[r2SCAN+rVV10] bare AlN(10-10), F atom (bonded to W, and to Al of the surface; one of 3 alike) of intact adsorbed WF6, coverage 1.08 per nm² (remark: partly dissociated, with a bond stretched by over 18%; at best metastable, as a reacted form is lower): d_F-W = 2.20 Å, d(F–Al_surf) = 1.82 Å, height above the topmost non-hydrogen atom of the adsorbate-free surface = 1.5 Å
[r2SCAN+rVV10] bare (110)-oriented tungsten surface, F atom (bonded to W of the surface; one of 2 alike) of reacted SF6 (split into FS (on W) and 5 × F (on W)), coverage 0.88 per nm² (remark: other products may be lower): d(F–W_surf) = 1.88 Å, height above the topmost non-hydrogen atom of the adsorbate-free surface = 2.1 Å
[r2SCAN+rVV10] hydroxylated α-Al₂O₃(0001) (15.3 bridging OH/nm²), F atom (bonded to W) of intact adsorbed WF6, coverage 0.73 per nm² (remark: a bond of the surface opens): d_F-W = 1.84 Å, height above the topmost non-hydrogen atom of the adsorbate-free surface = 4.3 Å
[r2SCAN+rVV10] hydroxylated m-HfO₂(-111) slab with 2.3 singly coordinated and 2.3 bridge-bonded OH groups per nm² of surface, F atom (bonded to W, and to Hf of the surface; one of 3 alike) of intact adsorbed WF6, coverage 0.76 per nm²: d_F-W = 2.15 Å, d(F–Hf_surf) = 2.14 Å, height above the topmost non-hydrogen atom of the adsorbate-free surface = -0.2 Å